DFT results

Q: What does r2SCAN+rVV10 give for Pd replacing In in zinc-blende indium antimonide?
A: The distance from the Pd atom to its nearest neighbour, Sb (charge 0) is 2.59 Å and the displacement of the Pd atom from the lattice site (charge 0) is 0.01 Å.